{"formula": "α-cristobalite SiO2(101) with 4.9 single silanols per nm²", "case": "Br atom (bonded to Ti; one of 4 alike) of intact adsorbed TiBr4, coverage 0.61 per nm²", "xc": "r2SCAN+rVV10", "bond length Br-Ti [Å]": 2.35, "height above the adsorbate-free surface's top heavy atom [Å]": 2.0}
{"formula": "gas-phase reaction Bi(OiPr)3 → Bi(OH)(OiPr)2 + propene", "xc": "ωB97M(2)//PBE0-D3(BJ)", "remark": "not checked against measurements", "reaction enthalpy at 298 K [kJ/mol]": 65.1}
{"formula": "CuAu-type In0.5Ga0.5As", "case": "migration of the N_As–V_As pair, an ordered alloy, path: the lowest for long-range travel along one line, charge +1", "xc": "r2SCAN", "remark": "not checked against measurements", "migration barrier [eV]": 2.47}
{"formula": "alpha-MgPd3", "sg": "I4/mmm", "case": "r2SCAN structure", "xc": "PBEsol", "mean Fermi velocity [×10⁵ m/s]": 4.36}
{"formula": "amorphous 4:2:3 indium-gallium-zinc oxide", "case": "O atom (bonded to 3 In and 1 Zn; 2.98 Å from the defect) at an O vacancy (charge 0; the missing O was bonded to 4 In; nearest metals In at 2.2 Å, In at 2.2 Å, In at 2.4 Å, In at 2.4 Å and In at 3.1 Å)", "xc": "r2SCAN", "remark": "not checked against measurements; a learned potential made the glass; with the core hole its sign may differ", "initial-state O 1s binding-energy shift (relative to its element's mean in the defect-free film) [eV]": 0.37, "initial-state O 1s binding-energy shift (relative to the same atom without the defect) [eV]": 0.26}
{"formula": "gaseous Mo(NH3)", "case": "name: amminemolybdenum", "xc": "binary-encounter-Bethe (BEB) theory on Hartree-Fock orbitals with an ωB97M-V threshold", "remark": "not checked against measurements; Hartree-Fock's electronic state may differ from DFT's; a ground state's spin is unsure", "total electron-impact ionization cross section at 50 eV [Å²]": 10.3, "total electron-impact ionization cross section at 70 eV [Å²]": 10.3, "total electron-impact ionization cross section at 100 eV [Å²]": 9.67, "total electron-impact ionization cross section at 200 eV [Å²]": 7.43, "total electron-impact ionization cross section at 500 eV [Å²]": 4.30, "total electron-impact ionization cross section at 1000 eV [Å²]": 2.59}
{"formula": "aqueous cleavage of the Si-N bond of Si(OH)3-NHSiH3 (a cluster model of silicon nitride) by HO2⁻ (keeping its O-O bond)", "case": "3 further explicit waters, etchant at 1 mol/L, associative path", "xc": "ωB97M-V/SMD//B3LYP-D4", "remark": "this method missed its lab check; in ωB97M-V/SMD it lies below a neighboring minimum, so is no barrier from that side", "Gibbs energy of the fourth transition state relative to the separated reactants (Si-N breaks, 25 °C) [kJ/mol]": 14.9}
{"formula": "initially clean α-MoO3(010) surface with 3.1 O atoms per nm² each replaced by 2 F", "case": "1.29 nm² cell", "xc": "r2SCAN+rVV10", "remark": "a rebuilt layer, which a real surface needn't reach; from a provisional projection; the slab may be too thin", "mean ICOHP of the intact back bonds to O before the modification (surface Mo bonded to 1 F of the added atoms) [eV]": -5.71, "mean ICOHP of the intact back bonds to O after the modification (surface Mo bonded to 1 F of the added atoms) [eV]": -5.95}
{"formula": "4H-SiC", "case": "Al-vacancy pair (Al_Si–V_C), 4H polytype, charge -2, spin 1/2, on the hexagonal site of Si and the quasi-cubic site of C, about Cs symmetry, nucleus: C with 3 Si at 1.84 to 1.86 Å and 1 Al at 2.05 Å, 3.57 Å from the atom with the most spin, mean of 2 alike", "xc": "DD-PBE0 on HSE06 geometries", "isotropic ¹³C hyperfine coupling a [MHz]": 11.7, "axial ¹³C hyperfine coupling b (A∥ = a + 2b) [MHz]": 1.90, "net spin on the atom (in its Voronoi cell) [electrons]": 0.018}
{"formula": "pristine NiAl(110)", "case": "surface Al atom (bonded to 6 Ni and 4 Al, and to C of the adsorbate; level with the adsorbate-free surface's top heavy atom) beside reacted ZnMe2 (split into CH3Zn (on Al and Ni) and CH3 (on Al and Ni)), coverage 1.08 per nm²", "xc": "r2SCAN on r2SCAN+rVV10 geometries", "remark": "other products may be lower", "Bader charge of Al (ground state) [e]": 1.83, "Bader charge of Al (with the core hole, counting its charge) [e]": 0.26}
{"formula": "pristine (-111) facet of m-HfO2", "case": "Si atom (in SiH3; bonded to 3 H, and to O of the surface) of reacted trisilylamine (split into SiH3 (on O) and H6NSi2 (on Hf)), coverage 0.76 per nm²", "xc": "r2SCAN ΔSCF on r2SCAN+rVV10 geometries", "remark": "its lab check passed, but had no case like this; other products may be lower", "core-level Si 2p3/2 binding energy (from the vacuum level of the adsorbate-free surface, calibrated to one measured line) [eV]": 106.66}
{"formula": "Si-doped m-Hf0.5Zr0.5O2 (P21/c), 6.25 cat% Si", "case": "clamped to the polar phase's (001) plane at -2% biaxial strain, in its own lowest orientation, one quasi-random Hf15Zr15Si2O64 cell", "xc": "PBEsol", "remark": "not checked against measurements; the monoclinic phase is strongly distorted", "shortest edge of the pseudocubic cell [Å]": 4.918, "middle edge of the pseudocubic cell [Å]": 5.177, "longest edge of the pseudocubic cell [Å]": 5.398}
{"formula": "clean ruthenium (0001) surface", "case": "reaction EtSH → SEt* + H* (by S-H scission; EtSH = ethanethiol), 1.01 nm² cell, gas at 10 Pa", "xc": "transition-state theory on rev-vdW-DF2//r2SCAN+rVV10", "remark": "this method missed its lab check on sticking probabilities; with estimated vibrations", "log10 of the net rate per site in s⁻¹, ignoring competing reactions (150 °C)": 4.5, "log10 of the net rate per site in s⁻¹, ignoring competing reactions (250 °C)": 4.5, "log10 of the net rate per site in s⁻¹, ignoring competing reactions (350 °C)": 4.4, "log10 of the net rate per site in s⁻¹, ignoring competing reactions (450 °C)": 4.4}
{"formula": "cubic Sc2O3", "case": "B-for-O substitution", "xc": "r2SCAN", "remark": "this charge state isn't settled", "distance from the B atom to its nearest neighbour, O (charge -1) [Å]": 1.54, "displacement of the B atom from the lattice site (charge -1) [Å]": 1.41, "distance from the B atom to its nearest neighbour, Sc (charge -3) [Å]": 2.10, "displacement of the B atom from the lattice site (charge -3) [Å]": 0.31}
{"formula": "N2* dissociation to 2 N* on NH/Ir(111) at a coverage of 7.8 NH/nm²", "case": "1.03 nm² cell", "xc": "harmonic transition-state theory on rev-vdW-DF2", "remark": "this method missed its lab check on clean surfaces' barriers; the layer rearranges into a higher form than its reference, and a lower one may exist", "log10 of the forward rate constant in s⁻¹ (200 °C)": -24.6, "log10 of the forward rate constant in s⁻¹ (300 °C)": -18.2, "log10 of the forward rate constant in s⁻¹ (400 °C)": -13.7, "log10 of the backward rate constant in s⁻¹ (300 °C, per site at unit coverages)": -2.7, "log10 of the reaction probability per collision from the gas (300 °C, if the layer doesn't block it)": -30.4}
{"formula": "InP", "sg": "F-43m, #216", "case": "in uniaxial strain normal to (111), lateral lattice held", "xc": "RPBE", "remark": "not checked against measurements", "ideal strength in uniaxial strain (first peak of the true stress) [GPa]": 9.02, "engineering tensile strain at the peak stress [%]": 14.2}